First-principles data

Within DFT-LDA, the (110) surface of Li2ZnGe (space group F-43m) (6.5 Å film) is found to have a surface energy γ of 1.05 J/m^2.

Within GGA-PBEsol, the (010) surface of Cd3SeTe2 (space group Imm2) (13.5 Å film) is found to have a surface energy γ of 0.27 J/m^2.

a (001)-oriented AuCd-type MoIr surface (9.6 Å slab) was studied in PET-OMAD-S (machine-learned potential), where its surface energy γ equals 2.65 J/m^2.

a (11-20)-oriented wurtzite AlSb surface (13.1 Å slab) was studied in PET-MAD-S 1.6 (machine-learned potential), where its surface energy γ equals 0.60 J/m^2.

Within MACE-MPA-0 (machine-learned potential), the (010) surface of TiNbB2 (space group Amm2) (9.8 Å film) is found to have a surface energy γ of 3.13 J/m^2.

a (100)-oriented CrTaO4 surface (space group Cmmm, No. 65) (9.7 Å slab) was studied in PET-OMat-S (machine-learned potential), where its surface energy γ equals 2.00 J/m^2.

Within r²SCAN, a (11-20)-oriented Al2O3 surface (space group R-3, No. 148) (4.8 Å slab) is found to have a surface energy γ of 1.66 J/m^2. Measurements on Al2O3 (phase not stated) find a mean surface energy of 0.905 J/m² (face).

a (001)-oriented bcc K surface (13.0 Å slab) was studied in WC (remark: doubtful: it includes the strain energy of another functional's geometry), where its surface energy γ equals 0.12 J/m^2. In the lab, K (bcc, Im-3m) shows a mean surface energy of 0.149 J/m².

Within AM05, a (110)-oriented tetragonal WSi2 surface (4.5 Å slab) (remark: doubtful: it includes the strain energy of another functional's geometry) is found to have a surface energy γ of 2.52 J/m^2.

The (10-10) surface of hcp Tc (space group P63/mmc) (14.1 Å film) was studied in GGA-PBEsol, where its surface energy γ equals 2.94 J/m^2.

a (001)-oriented TiO2 surface (space group Pnma, No. 62) (13.5 Å slab) was studied in PBEsol+U (remark: doubtful: it includes the strain energy of another functional's geometry), where its surface energy γ equals 0.84 J/m^2. As measured, TiO2 (rutile, P42/mnm) has a mean surface energy of 2.2 J/m² (anhydrous surface).

a (100)-oriented MnP-type NiGe surface (10.6 Å slab) was studied in WC (remark: doubtful: it includes the strain energy of another functional's geometry), where its surface energy γ equals 2.08 J/m^2.

Within r²SCAN, the (101) surface of RhPb2 (space group I4/mcm) (8.8 Å film) is found to have a surface energy γ of 0.58 J/m^2.

a (100)-oriented Ba2PbAs2 surface (space group Cmc21, No. 36) (8.9 Å slab) was studied in PBEsol+D3 (remark: doubtful: it includes the strain energy of another functional's geometry), where its surface energy γ equals 0.69 J/m^2.

Within PET-MAD-S 1.6 (machine-learned potential), a (010)-oriented CoNiGe2 surface (space group Pmc21, No. 26) (11.9 Å slab) is found to have a surface energy γ of 2.10 J/m^2.

Within DFT-LDA, the (111) surface of Fe3Ge (space group Pm-3m) (10.5 Å film) (remark: doubtful: it includes the strain energy of another functional's geometry) is found to have a surface energy γ of 2.05 J/m^2.

a (100)-oriented SnBi surface (space group I-4m2, No. 119) (15.5 Å slab) was studied in DFT-LDA, where its surface energy γ equals 0.41 J/m^2.

a (11-20)-oriented AgInTe2 surface (space group R3m, No. 160) (4.6 Å slab) was studied in PW91 (remark: doubtful: it includes the strain energy of another functional's geometry), where its surface energy γ equals 0.13 J/m^2.

The (110) surface of Mg2SnZnO4 (space group I4mm) (6.5 Å film) was studied in SevenNet-l3i5 (machine-learned potential), where its surface energy γ equals 0.25 J/m^2.

a (11-20)-oriented CoAuIn2Al2 surface (space group R-3m, No. 166) (4.2 Å slab) was studied in GGA-PBE, where its surface energy γ equals 0.90 J/m^2.

The (010) surface of CoFe (space group Cmmm) (12.1 Å film) was studied in MACE-MPA-0 (machine-learned potential), where its surface energy γ equals 2.35 J/m^2.

a (11-20)-oriented BaS surface (space group P63/mmc, No. 194) (8.7 Å slab) was studied in GGA-PBE (remark: doubtful: it includes the strain energy of another functional's geometry), where its surface energy γ equals 0.56 J/m^2.

Within SevenNet-0 (machine-learned potential), a (110)-oriented PrScAgZn surface (space group P4mm, No. 99) (4.7 Å slab) is found to have a surface energy γ of 0.81 J/m^2.

a (11-20)-oriented NbVC surface (space group P3m1, No. 156) (7.5 Å slab) was studied in SevenNet-l3i5 (machine-learned potential), where its surface energy γ equals 2.95 J/m^2.